First-principles data

Crystal; Space group; Functional; Enthalpy of formation [eV atom⁻¹]
BaAg2SnSSe3; Cm; r²SCAN; -0.88